Li2BeZnSb2 in P-4m2, no. 115 / HSE06, on the structure from r2SCAN+rVV10 / electronic permittivity in HSE06: 12.32
NaSbBr3F in P-1, no. 2 / HSE06, on the structure from r2SCAN / electronic permittivity in HSE06: 3.62
tetragonal BaWO4 / HSE06, on the structure from r2SCAN / electronic permittivity in HSE06: 3.16
Ca3Sc2Ti3O12 in Ia-3d / HSE06, on the structure from r2SCAN / electronic permittivity in HSE06: 3.69
K2ThAs2O6 in R-3m, no. 166 / HSE06, on the structure from r2SCANh / electronic permittivity in HSE06: 3.19
LiBi(CO3)2 in R-3, no. 148 / HSE06, on the structure from r2SCAN / electronic permittivity in HSE06: 3.49
K2Hf(BO3)2 in P21/m / HSE06, on the structure from r2SCAN / electronic permittivity in HSE06: 2.70
NaSbBr2F2 in Cmm2, no. 35 / HSE06, on the structure from r2SCAN / electronic permittivity in HSE06: 3.20
HgZnPO4 in P-1 / HSE06, on the structure from r2SCAN / electronic permittivity in HSE06: 2.96
spinel Li2ZnCl4 / HSE06, on the structure from r2SCAN+rVV10 / electronic permittivity in HSE06: 2.96
BiZn2O2(PO4) in Pnma, no. 62 / HSE06, on the structure from r2SCAN / electronic permittivity in HSE06: 3.61
monoclinic ScOF in P2_1/c, no. 14 / HSE06, on the structure from r2SCAN / electronic permittivity in HSE06: 3.26
PbC4O4 in C2/m, no. 12 / HSE06, on the structure from r2SCAN / electronic permittivity in HSE06: 3.70
TlClO2 in Cmcm, no. 63 / HSE06, on the structure from r2SCAN / electronic permittivity in HSE06: 3.54
SiB2O5 in R32, no. 155 / HSE06, on the structure from r2SCAN+rVV10 / electronic permittivity in HSE06: 2.02
LiBeSnF7 in P2_1/c, no. 14 / HSE06, on the structure from r2SCAN+rVV10 / electronic permittivity in HSE06: 1.70
MgF6 in I4/mmm, no. 139 / HSE06, on the structure from r2SCAN / electronic permittivity in HSE06: 1.73
ScBr2O4(ClO2) in C2, no. 5 / HSE06, on the structure from LDA / electronic permittivity in HSE06: 2.67
Li4Br3Cl in R-3m / HSE06, on the structure from r2SCAN+rVV10 / electronic permittivity in HSE06: 3.18
K2ZnF4 in I4/mmm, no. 139 / HSE06, on the structure from r2SCAN / electronic permittivity in HSE06: 2.03
NaBi(CO3)2 in R-3, no. 148 / HSE06, on the structure from r2SCAN / electronic permittivity in HSE06: 3.20
Pb(SCN)2 in P-4m2, no. 115 / HSE06, on the structure from r2SCAN / electronic permittivity in HSE06: 4.46
Cd2Ta2O6Se in Fd-3m, no. 227 / HSE06, on the structure from r2SCAN / electronic permittivity in HSE06: 5.12
Al2O3 in Cmc2_1, no. 36 / HSE06, on the structure from r2SCAN / electronic permittivity in HSE06: 3.01 [observed: Al2O3 (phase not stated): electronic permittivity 3.1 (from n squared)]
Li2CN2 in P6_3/mmc, no. 194 / HSE06, on the structure from r2SCAN / electronic permittivity in HSE06: 2.77
L-SbOF in Pnma, no. 62 / HSE06, on the structure from r2SCAN / electronic permittivity in HSE06: 3.55
BaC4O4 in I-4m2, no. 119 / HSE06, on the structure from r2SCAN / electronic permittivity in HSE06: 2.73
CuC6N4H8 in Fdd2, no. 43 / HSE06, on the structure from r2SCAN / electronic permittivity in HSE06: 2.64
Cs2BrCl5 in P2/m / HSE06, on the structure from r2SCAN+rVV10 / electronic permittivity in HSE06: 3.29
GaBr2O4(ClO2) in P1 / HSE06, on the structure from r2SCAN / electronic permittivity in HSE06: 2.75